Calculated properties

Calculations on a CuIrS2(11-20) slab in R-3m, No. 166 (d_slab = 10.7 Å) with r2SCAN yield a mean distance to the nearest neighbour of 2.188 Å, a distance between the film's outermost nuclei of 8.795 Å and a shortest distance between two atoms of 2.129 Å.
Calculations on FeCo4 in I4/m, No. 87 with PBEsol+DMFT yield a largest lasting moment of a d shell in the paramagnet of 2.142 μB and a largest instantaneous moment of a d shell of 2.519 μB.
With HSE06, we obtain for a BaSr2In3(110) slab in P4/mmm, No. 123 (d_slab = 8.6 Å) (remark: doubtful: it includes the strain energy of another functional's geometry) a surface energy of 0.53 J/m².
With r2SCAN, we obtain for Ni(Au)⁰ (10-fold site) in BaNi4Au8 in I4/mmm, No. 139 (relative to the pure elements, supercell of 26 atoms) a formation energy of 0.73 eV.
With PBEsol, we obtain for Ag3Cd2BiO6 in C2/m, No. 12 a lowest optical phonon at the zone centre (negative if imaginary) of 31.53 cm⁻¹.
Calculations on L12 PtNi3 with PBEsol yield a density of states within about 0.4 eV of the Fermi level of 1.506 states/eV per atom, a spin polarisation near the Fermi level of -50.38 % and a largest spin moment on one atom of 0.709 μB.
When bulk NiS2 (vaesite, Pa-3) is measured, the band gap is 0.3 eV (300 K, approximate value). With r2SCAN+rVV10, we obtain for a nickel disulphide(100) slab in Pnnm, No. 58 (d_slab = 4.5 Å) a computed band gap of 0.00 eV.
Calculations on a CaLaCo4As4(101) slab in P4/mmm, No. 123 (d_slab = 14.8 Å) with r2SCAN (remark: doubtful: the cells may be in different spin or electronic states, so their differences needn't come from the stated change) yield a work function of 4.57 eV.
Calculations on a CrSnO4(100) slab in I-4m2, No. 119 (d_slab = 7.6 Å) with PBEsol yield an ionization energy of 5.27 eV.
Calculations on a slab cut parallel to the (10-10) plane of La2Ir (thickness t ≈ 11 Å) with PBEsol+SOC yield a work function of 2.58 eV.
Calculations on BaPbO2 in Pmc21, No. 26 with WC (remark: doubtful: it includes the strain energy of another functional's geometry) yield a formation energy of -1.89 eV per atom.
Calculations on a WRu2Al(110) slab in Fm-3m, No. 225 (d_slab = 8.6 Å) with r2SCAN yield a density of states within about 0.2 eV of the Fermi level of 0.597 states/eV per atom.
With HSE06, we obtain for Pt2Pd3Cu in P4/mmm, No. 123 (remark: doubtful: it includes the strain energy of another functional's geometry) a formation energy of -0.09 eV per atom.
With r2SCAN+rVV10+SOC, we obtain for Sn(i)⁰ in Sn3GeSi2 in I-4m2, No. 119 (relative to the pure elements, supercell of 30 atoms) (remark: doubtful: it includes the strain energy of another functional's geometry) a formation energy of 3.15 eV.
With PBEsol, we obtain for a Na4SnSe4(101) slab in P-421c, No. 114 (d_slab = 10.8 Å) a surface energy of 0.26 J/m².
With TM, we obtain for V(Ir)⁰ (4-fold site) in NpIr2Si2 in P4/nmm, No. 129 (40-site supercell) (remark: not the ground state) a density of states within about 0.4 eV of the Fermi level of 0.940 states/eV per atom, a spin polarisation near the Fermi level of 45.21 %, a net spin moment of the cell of 27.87 μB and a largest spin moment on one atom of 3.437 μB.